* palladium gallium phosphide (Pd5GaP) (P4/mmm, #123): PBEsol bulk modulus B_0 194 GPa
* CdZnS2 (Amm2): HSEsol onset energy of strong light absorption (abs. coeff. 10/μm) 3.260 eV, R at 589 nm 22.08 %, index of refraction at 589 nm 2.772, 589 nm extinction coefficient 0.051, index of refraction at 193 nm 2.070, 193 nm extinction coefficient 1.813
* Zn2CdHg2Se2Te3 (P1, #1), ordering with P1 symmetry, 54% of pairs unlike: HSE06 calculated band gap E_g 1.0 eV
* LiFeBr2I2 (C2), +0.75% biaxial strain in the (001) plane: PBEsol (remark: doubtful) hole effective mass m_h* harmonically averaged over directions 1.584 mₑ
* sodium mercury gallium sulfide (NaHg2GaS4) (C2, #5): PBEsol mass density 5.329 g/cc, average nearest-neighbor distance 2.400 Å
* Ba-Na-Mg compound Ba3NaMg4 (P4/mmm, #123): PET-MAD-S 1.6 (machine-learned potential) elastic stiffness coefficient c44 10.61 GPa, Poisson's ratio ν_H in the Hill approximation 0.279, polycrystalline longitudinal sound velocity 3.057 km s⁻¹, shear sound speed (polycrystalline) 1.692 km s⁻¹, Θ_D (elastic) 166.0 K
* Ga-Sc-Bi compound GaScBi2 (Ama2, #40), at the lattice parameters of GaAlBi2: PBEsol (remark: doubtful) electron effective mass 0.60 mₑ
* Zr2NbSe2Te4 (P3m1, #156): r2SCAN+D3(BJ) average volume per atom 27 Å³/atom